First-principles data

Mn8Ru4Si3Ge (space group P-43m, #215) | DFT-PBEsol (remark: doubtful) | calculated density 8.730 g/cm^3 | average nearest-neighbor distance ⟨d_NN⟩ 2.480 Å | lattice parameter a 5.752 Å | average distance from Si to its 8 nearest neighbors 2.484 Å | average distance from Ge to its 8 nearest neighbors 2.512 Å